First-principles data

1. Sc3AuO6 (space group P-1), (100) surface, 9.6 Å film: N12-SX calculated direct band gap 3.969 eV
2. Cu₂Al₃ (space group P3̄m1, no. 164): vdW-DF-cx density of states N(E) averaged over approximately EF ± 0.4 eV 0.272 states/eV per atom